Computed values

At the PBEsol level, BaMgBiH in P4/nmm shows a hole effective mass (harmonic mean over directions) of 0.220 m_e, a Hill-averaged shear modulus GH of 23.50 GPa, an E_Hill of 57.02 GPa, a C11 of 79.73 GPa and a C12 of 15.85 GPa. According to r²SCAN, CdHg2ZnTe3S in Cm (remark: doubtful: the gap is so narrow that the bands may be inverted) has a hole effective mass (harmonic mean over directions) of 0.092 m_e. At the r2SCAN+D3(BJ) level, BaSrZr2O6 in R3 (remark: doubtful) shows a hole effective mass (harmonic mean over directions) of 3.086 m_e. At the LDA level, Rb2NaIrCl6 in Fm-3m shows a hole effective mass (harmonic mean over directions) of 2.185 m_e. According to SCAN+rVV10, Cs2MnCl5Br in I4mm (remark: doubtful) has a hole effective mass (harmonic mean over directions) of 1.811 m_e. At the LDA level, LiScTe2 in P-3m1 (remark: doubtful: the gap is so narrow that the bands may be inverted) shows a hole effective mass (harmonic mean over directions) of 0.239 m_e. According to TASK, Sr2MgSe3 in P-3m1 has a hole effective mass (harmonic mean over directions) of 0.545 m_e. According to PBEsol, SnSiO4 in C2221 (remark: doubtful) has a hole effective mass (harmonic mean over directions) of 3.866 m_e.